Compound  Space group  Functional  Result
Co₂NiAl  No. 47  GGA-PBE  density of states within about 0.2 eV of the Fermi level 1.206 states/eV per atom; mean Fermi velocity 2.063 10⁵ m/s; spin polarisation near the Fermi level -66.93 %; largest spin moment on one atom 1.075 μB
TiPtAl2  Pmc21  GGA-PBEsol  energy of formation -0.61 eV per atom